DFT results

Calculations on a Pd substitutional in elemental silicon (charge state -1, total spin 1/2, approximate point group C1) with HSE (remark: not the lowest state that a search found; the ground state is unsure) yield a summed spin population Σρ(Pd) of 0.22 electrons and a summed spin population Σρ(Si) of 0.78 electrons.